DFT results

At the RPBE at r²SCAN's lattice level, the C-C pair (CSi–CSi) in alpha-quartz O2Si (charge +1, C1 symmetry, local vibrational mode: the 3rd highest of 5) (remark: its lab check passed, but had no case like this) shows a harmonic wavenumber of 1446 cm-1.
At the HSE06 on r²SCAN geometries level, an O atom (bonded to 1 In and 2 Ga; 3.41 Å from the defect) at interstitial H (charge -1; as a hydroxyl; nearest metals Ga at 2.6 Å, Ga at 2.6 Å, In at 2.8 Å, Ga at 3.1 Å and Ga at 3.1 Å) in non-crystalline In-Ga oxide of metal composition In:Ga = 1:5 (remark: such values missed their lab check; a learned potential made the glass; metals trap two of the electrons, and in HSE06 such forms are almost never as stable as charge +1) shows a quadrupole coupling C_Q of ¹⁷O of 5.09 MHz.